{"compound": "two-atom system of uncharged Cl and Sn in free space", "system": "most stable electronic state found, E = 0 for the dissociated atoms", "method": "scalar-relativistic r2SCAN", "remark": "not checked against measurements", "interaction energy at a separation of 1.2 Å [eV]": 61.20, "interaction energy at a separation of 1.3 Å [eV]": 40.48, "interaction energy at a separation of 1.4 Å [eV]": 25.93, "interaction energy at a separation of 1.5 Å [eV]": 15.77, "interaction energy at a separation of 1.6 Å [eV]": 8.759, "interaction energy at a separation of 1.8 Å [eV]": 0.818}
{"compound": "two-atom system of uncharged Te and La in free space", "system": "most stable electronic state found, E = 0 for the dissociated atoms", "method": "scalar-relativistic PBE0", "remark": "not checked against measurements", "interaction energy at a separation of 2.4 Å [eV]": -3.446}
{"compound": "an isolated pair of neutral I and Pt atoms", "system": "lowest electronic state found, relative to the separate atoms", "method": "scalar-relativistic CCSD(T)", "remark": "not checked against measurements", "interaction energy at a separation of 0.45 Å [eV]": 6144.3, "interaction energy at a separation of 0.5 Å [eV]": 4441.8, "interaction energy at a separation of 0.7 Å [eV]": 1441.6, "interaction energy at a separation of 0.8 Å [eV]": 861.3, "interaction energy at a separation of 0.9 Å [eV]": 535.3, "interaction energy at a separation of 1 Å [eV]": 340.3}
{"compound": "two-atom system of uncharged Co and Lu in free space", "system": "most stable electronic state found, E = 0 for the dissociated atoms", "method": "scalar-relativistic MP2", "remark": "not checked against measurements", "interaction energy at a separation of 0.3 Å [eV]": 10475.9, "interaction energy at a separation of 0.35 Å [eV]": 6936.3, "interaction energy at a separation of 0.4 Å [eV]": 4670.0}
{"compound": "two-atom system of uncharged Rh and In in free space", "system": "most stable electronic state found, E = 0 for the dissociated atoms", "method": "scalar-relativistic Hartree-Fock", "remark": "not checked against measurements", "interaction energy at a separation of 0.8 Å [eV]": 608.5, "interaction energy at a separation of 0.9 Å [eV]": 378.8, "interaction energy at a separation of 1 Å [eV]": 245.6, "interaction energy at a separation of 1.1 Å [eV]": 161.8, "interaction energy at a separation of 1.2 Å [eV]": 107.1, "interaction energy at a separation of 1.3 Å [eV]": 71.35}
{"compound": "two-atom system of uncharged Mg and Re in free space", "system": "most stable electronic state found, E = 0 for the dissociated atoms", "method": "scalar-relativistic LDA", "remark": "not checked against measurements; lacks spin-orbit coupling, which matters here", "interaction energy at a separation of 2.6 Å [eV]": -0.489}
{"compound": "an isolated pair of neutral P and Lu atoms", "system": "lowest electronic state found, relative to the separate atoms", "method": "scalar-relativistic ωB97M-V", "remark": "not checked against measurements", "interaction energy at a separation of 0.25 Å [eV]": 9973.3, "interaction energy at a separation of 0.3 Å [eV]": 6318.2, "interaction energy at a separation of 0.35 Å [eV]": 4214.6, "interaction energy at a separation of 0.4 Å [eV]": 2928.2, "interaction energy at a separation of 0.45 Å [eV]": 2085.3, "interaction energy at a separation of 0.5 Å [eV]": 1504.5}
{"compound": "two-atom system of uncharged Be and Hf in free space", "system": "most stable electronic state found, E = 0 for the dissociated atoms", "method": "scalar-relativistic CCSD(T)", "remark": "not checked against measurements", "interaction energy at a separation of 0.45 Å [eV]": 632.3, "interaction energy at a separation of 0.5 Å [eV]": 460.7, "interaction energy at a separation of 0.6 Å [eV]": 260.2}
{"compound": "two-atom system of uncharged He and Ni in free space", "system": "most stable electronic state found, E = 0 for the dissociated atoms", "method": "scalar-relativistic r2SCAN", "remark": "not checked against measurements", "interaction energy at a separation of 0.25 Å [eV]": 762.9, "interaction energy at a separation of 0.3 Å [eV]": 490.8, "interaction energy at a separation of 0.35 Å [eV]": 327.5, "interaction energy at a separation of 0.4 Å [eV]": 226.1, "interaction energy at a separation of 0.45 Å [eV]": 160.9, "interaction energy at a separation of 0.5 Å [eV]": 117.5}
{"compound": "isolated neutral Cu–Cu atom pair", "system": "most stable electronic state found, E = 0 for the dissociated atoms", "method": "scalar-relativistic ωB97M-V", "remark": "not checked against measurements", "interaction energy at a separation of 2 Å [eV]": -1.715}
{"compound": "two-atom system of uncharged In and Hf in free space", "system": "most stable electronic state found, E = 0 for the dissociated atoms", "method": "scalar-relativistic ωB97M-V", "remark": "not checked against measurements; lacks spin-orbit coupling, which matters here", "interaction energy at a separation of 1.1 Å [eV]": 170.3, "interaction energy at a separation of 1.2 Å [eV]": 112.3, "interaction energy at a separation of 1.3 Å [eV]": 74.95, "interaction energy at a separation of 1.4 Å [eV]": 50.60, "interaction energy at a separation of 1.5 Å [eV]": 34.37, "interaction energy at a separation of 1.6 Å [eV]": 23.23}
{"compound": "isolated neutral La–La atom pair", "system": "most stable electronic state found, E = 0 for the dissociated atoms", "method": "scalar-relativistic LDA", "remark": "not checked against measurements", "interaction energy at a separation of 2.4 Å [eV]": -3.453, "interaction energy at a separation of 2.6 Å [eV]": -3.700}
{"compound": "two-atom system of uncharged Sb and Cs in free space", "system": "most stable electronic state found, E = 0 for the dissociated atoms", "method": "scalar-relativistic PBE0", "remark": "not checked against measurements", "interaction energy at a separation of 0.8 Å [eV]": 790.7, "interaction energy at a separation of 0.9 Å [eV]": 506.7, "interaction energy at a separation of 1 Å [eV]": 327.7, "interaction energy at a separation of 1.1 Å [eV]": 217.8, "interaction energy at a separation of 1.2 Å [eV]": 148.8, "interaction energy at a separation of 1.3 Å [eV]": 103.7}
{"compound": "two-atom system of uncharged Pd and Pb in free space", "system": "most stable electronic state found, E = 0 for the dissociated atoms", "method": "scalar-relativistic Hartree-Fock", "remark": "not checked against measurements", "interaction energy at a separation of 0.9 Å [eV]": 504.3, "interaction energy at a separation of 1 Å [eV]": 322.5, "interaction energy at a separation of 1.1 Å [eV]": 209.8}
{"compound": "two-atom system of uncharged F and Hg in free space", "system": "most stable electronic state found, E = 0 for the dissociated atoms", "method": "scalar-relativistic ωB97M-V", "remark": "not checked against measurements", "interaction energy at a separation of 0.6 Å [eV]": 610.5, "interaction energy at a separation of 0.7 Å [eV]": 354.0, "interaction energy at a separation of 0.8 Å [eV]": 213.3, "interaction energy at a separation of 0.9 Å [eV]": 131.4, "interaction energy at a separation of 1 Å [eV]": 81.66, "interaction energy at a separation of 1.1 Å [eV]": 50.51}
{"compound": "two-atom system of uncharged He and Si in free space", "system": "most stable electronic state found, E = 0 for the dissociated atoms", "method": "scalar-relativistic r2SCAN", "remark": "not checked against measurements", "interaction energy at a separation of 1.2 Å [eV]": 3.526, "interaction energy at a separation of 1.3 Å [eV]": 2.340, "interaction energy at a separation of 1.4 Å [eV]": 1.603, "interaction energy at a separation of 1.5 Å [eV]": 1.131, "interaction energy at a separation of 1.6 Å [eV]": 0.817, "interaction energy at a separation of 1.8 Å [eV]": 0.444}
{"compound": "two-atom system of uncharged Cs and Hf in free space", "system": "most stable electronic state found, E = 0 for the dissociated atoms", "method": "scalar-relativistic CCSD(T)", "remark": "not checked against measurements; lacks spin-orbit coupling, which matters here; less sure, as one determinant describes the pair poorly", "interaction energy at a separation of 2.2 Å [eV]": 3.725}
{"compound": "an isolated pair of neutral Ne and La atoms", "system": "lowest electronic state found, relative to the separate atoms", "method": "scalar-relativistic CCSD(T)", "remark": "not checked against measurements", "interaction energy at a separation of 0.2 Å [eV]": 9911.9, "interaction energy at a separation of 0.25 Å [eV]": 6098.6, "interaction energy at a separation of 0.3 Å [eV]": 4045.3, "interaction energy at a separation of 0.35 Å [eV]": 2805.4, "interaction energy at a separation of 0.4 Å [eV]": 1980.8, "interaction energy at a separation of 0.45 Å [eV]": 1428.3}
{"compound": "an isolated pair of neutral Cl and Au atoms", "system": "lowest electronic state found, relative to the separate atoms", "method": "scalar-relativistic MP2", "remark": "not checked against measurements", "interaction energy at a separation of 1.1 Å [eV]": 85.54, "interaction energy at a separation of 1.2 Å [eV]": 53.36, "interaction energy at a separation of 1.3 Å [eV]": 32.89, "interaction energy at a separation of 1.4 Å [eV]": 19.61, "interaction energy at a separation of 1.5 Å [eV]": 10.94, "interaction energy at a separation of 1.6 Å [eV]": 5.306}
{"compound": "two-atom system of uncharged F and Na in free space", "system": "most stable electronic state found, E = 0 for the dissociated atoms", "method": "scalar-relativistic CCSD(T)", "remark": "not checked against measurements", "interaction energy at a separation of 0.9 Å [eV]": 41.73, "interaction energy at a separation of 1 Å [eV]": 27.41, "interaction energy at a separation of 1.1 Å [eV]": 16.19, "interaction energy at a separation of 1.2 Å [eV]": 7.963, "interaction energy at a separation of 1.3 Å [eV]": 2.654, "interaction energy at a separation of 1.4 Å [eV]": -0.636}
{"compound": "two-atom system of uncharged Se and Cs in free space", "system": "most stable electronic state found, E = 0 for the dissociated atoms", "method": "scalar-relativistic CCSD(T)", "remark": "not checked against measurements", "interaction energy at a separation of 1.3 Å [eV]": 74.41, "interaction energy at a separation of 1.4 Å [eV]": 51.05, "interaction energy at a separation of 1.5 Å [eV]": 34.91, "interaction energy at a separation of 1.6 Å [eV]": 23.84, "interaction energy at a separation of 1.8 Å [eV]": 10.90, "interaction energy at a separation of 2 Å [eV]": 4.303}
{"compound": "two-atom system of uncharged Zr and Os in free space", "system": "most stable electronic state found, E = 0 for the dissociated atoms", "method": "scalar-relativistic ωB97M-V", "remark": "not checked against measurements", "interaction energy at a separation of 0.8 Å [eV]": 626.3, "interaction energy at a separation of 0.9 Å [eV]": 372.2, "interaction energy at a separation of 1 Å [eV]": 222.1}
{"compound": "two-atom system of uncharged P and Sc in free space", "system": "most stable electronic state found, E = 0 for the dissociated atoms", "method": "scalar-relativistic ωB97M-V", "remark": "not checked against measurements", "interaction energy at a separation of 0.45 Å [eV]": 963.6, "interaction energy at a separation of 0.5 Å [eV]": 720.7, "interaction energy at a separation of 0.6 Å [eV]": 435.7, "interaction energy at a separation of 0.7 Å [eV]": 285.0, "interaction energy at a separation of 0.8 Å [eV]": 188.8, "interaction energy at a separation of 0.9 Å [eV]": 120.3}
{"compound": "two-atom system of uncharged Ge and Sr in free space", "system": "most stable electronic state found, E = 0 for the dissociated atoms", "method": "scalar-relativistic r2SCAN", "remark": "not checked against measurements", "interaction energy at a separation of 0.7 Å [eV]": 601.4, "interaction energy at a separation of 0.8 Å [eV]": 358.0, "interaction energy at a separation of 0.9 Å [eV]": 225.9, "interaction energy at a separation of 1 Å [eV]": 147.9, "interaction energy at a separation of 1.1 Å [eV]": 98.50, "interaction energy at a separation of 1.2 Å [eV]": 65.95}
{"compound": "two-atom system of uncharged Al and Sr in free space", "system": "most stable electronic state found, E = 0 for the dissociated atoms", "method": "scalar-relativistic CCSD(T)", "remark": "not checked against measurements", "interaction energy at a separation of 0.6 Å [eV]": 583.2, "interaction energy at a separation of 0.7 Å [eV]": 350.0, "interaction energy at a separation of 0.8 Å [eV]": 226.6, "interaction energy at a separation of 0.9 Å [eV]": 155.2, "interaction energy at a separation of 1 Å [eV]": 109.3, "interaction energy at a separation of 1.1 Å [eV]": 76.90}
{"compound": "an isolated pair of neutral Sr and La atoms", "system": "lowest electronic state found, relative to the separate atoms", "method": "scalar-relativistic r2SCAN", "remark": "not checked against measurements; r2SCAN's free La atom has a configuration that isn't the lowest in CCSD(T)", "interaction energy at a separation of 1.1 Å [eV]": 182.0, "interaction energy at a separation of 1.2 Å [eV]": 126.1, "interaction energy at a separation of 1.3 Å [eV]": 87.47, "interaction energy at a separation of 1.4 Å [eV]": 60.65, "interaction energy at a separation of 1.5 Å [eV]": 42.40, "interaction energy at a separation of 1.6 Å [eV]": 29.75}
{"compound": "two-atom system of uncharged F and Lu in free space", "system": "most stable electronic state found, E = 0 for the dissociated atoms", "method": "scalar-relativistic PBE0", "remark": "not checked against measurements", "interaction energy at a separation of 0.5 Å [eV]": 926.7, "interaction energy at a separation of 0.6 Å [eV]": 503.0, "interaction energy at a separation of 0.7 Å [eV]": 278.0, "interaction energy at a separation of 0.8 Å [eV]": 157.4, "interaction energy at a separation of 0.9 Å [eV]": 91.32, "interaction energy at a separation of 1 Å [eV]": 53.67}
{"compound": "two-atom system of uncharged Pd and Xe in free space", "system": "most stable electronic state found, E = 0 for the dissociated atoms", "method": "scalar-relativistic ωB97M-V", "remark": "not checked against measurements", "interaction energy at a separation of 1.4 Å [eV]": 47.32, "interaction energy at a separation of 1.5 Å [eV]": 30.58, "interaction energy at a separation of 1.6 Å [eV]": 19.65, "interaction energy at a separation of 1.8 Å [eV]": 7.707, "interaction energy at a separation of 2 Å [eV]": 2.584, "interaction energy at a separation of 2.2 Å [eV]": 0.525}
{"compound": "two-atom system of uncharged Ba and Pb in free space", "system": "most stable electronic state found, E = 0 for the dissociated atoms", "method": "scalar-relativistic LDA", "remark": "not checked against measurements; lacks spin-orbit coupling, which matters here", "interaction energy at a separation of 2 Å [eV]": 7.379, "interaction energy at a separation of 2.2 Å [eV]": 2.496, "interaction energy at a separation of 2.4 Å [eV]": 0.220, "interaction energy at a separation of 2.6 Å [eV]": -0.813, "interaction energy at a separation of 2.8 Å [eV]": -1.429}
{"compound": "two-atom system of uncharged Cu and Xe in free space", "system": "most stable electronic state found, E = 0 for the dissociated atoms", "method": "scalar-relativistic r2SCAN", "remark": "not checked against measurements", "interaction energy at a separation of 1.3 Å [eV]": 42.53, "interaction energy at a separation of 1.4 Å [eV]": 27.71, "interaction energy at a separation of 1.5 Å [eV]": 18.03, "interaction energy at a separation of 1.6 Å [eV]": 11.63, "interaction energy at a separation of 1.8 Å [eV]": 4.646, "interaction energy at a separation of 2 Å [eV]": 1.694}
{"compound": "two-atom system of uncharged Cr and Os in free space", "system": "most stable electronic state found, E = 0 for the dissociated atoms", "method": "scalar-relativistic r2SCAN", "remark": "not checked against measurements", "interaction energy at a separation of 0.7 Å [eV]": 686.9, "interaction energy at a separation of 0.8 Å [eV]": 384.2, "interaction energy at a separation of 0.9 Å [eV]": 220.4}
{"compound": "an isolated pair of neutral O and Lu atoms", "system": "lowest electronic state found, relative to the separate atoms", "method": "scalar-relativistic CCSD(T)", "remark": "not checked against measurements", "interaction energy at a separation of 1.1 Å [eV]": 23.32, "interaction energy at a separation of 1.2 Å [eV]": 11.35, "interaction energy at a separation of 1.3 Å [eV]": 3.736, "interaction energy at a separation of 1.4 Å [eV]": -1.138, "interaction energy at a separation of 1.5 Å [eV]": -4.139}